MACE-MPA-0 (machine-learned potential) predicts that intermetallic WGa (Cmcm, No. 63) has a lowest q = 0 optical phonon frequency ν$_{opt}$ (minus sign if imaginary) of -55.28 cm-1.
PET-OMat-S (machine-learned potential) gives beryllium zinc selenide (Be$_{3}$ZnSe$_{4}$) (Amm2, No. 38) an E$_{f}$ of -0.8 eV per atom.
DFT (PBEsol) gives cesium thallium selenide (CsTlSe) (C2/m, No. 12) a polycrystalline transverse sound velocity of 0.797 km/s and a θ$_{D}$^el of 78.51 K.
r2SCAN meta-GGA gives WMoCSi (Pmm2, No. 25) a density of electronic states g(E) within roughly 0.2 eV on either side of the Fermi level of 0.447 states/eV per atom, a ⟨v$_{F}$⟩ of 3.895 10⁵ m/s, a ħω_p (directional average) of 4.184 eV and a ⟨ρλ⟩ (orientational average) of 13.43 10⁻¹⁶ Ω m².